amorphous indium gallium oxide with an atomic In:Ga ratio of 1:1, In atom (bonded to 5 O; 3.44 Å from the defect) at an O vacancy holding one H (charge +1; as H on metal; the missing O was bonded to 3 In; nearest metals In at 2.0 Å, In at 2.2 Å, In at 2.5 Å, Ga at 3.4 Å and In at 3.4 Å)
functional: HSE06 on r²SCAN geometries
remark: such values missed their lab check, which had only other elements; a learned potential made the glass
quadrupole coupling C_Q of ¹¹⁵In: 397 MHz

2H-MoTe2 in P63/mmc, Cl on Te's site, in the growth that favours it most, with chemical potentials relative to the elements of -1.7 eV for Cl and -0.35 eV for Te
functional: r²SCAN+rVV10 with HSE06 band edges
remark: the defect may not keep this charge in a larger cell; not checked against measurements
formation energy with Fermi level at valence band top (charge -1): 2.76 eV

reaction [AsO(OH)2]⁻(aq) ⇌ [AsO2(OH)]²⁻(aq) + H⁺(aq)
functional: PBE0-D3(BJ)/SMD//B3LYP-D4 with no outer waters and a literature proton hydration energy
remark: the same calculation in ωB97M-V/SMD missed its lab check; the method's mean absolute error on like measurements is 4.1 log units
pKa at 25 °C: 24.5

pair of neutral Se and Sb atoms in vacuum, lowest electronic state found, relative to the separate atoms
functional: scalar-relativistic Hartree-Fock
remark: not checked against measurements
interaction energy (1.3 Å apart): 58.91 eV
interaction energy (1.4 Å apart): 39.40 eV
interaction energy (1.5 Å apart): 25.93 eV
interaction energy (1.6 Å apart): 16.59 eV
interaction energy (1.8 Å apart): 5.814 eV
interaction energy (2 Å apart): 1.160 eV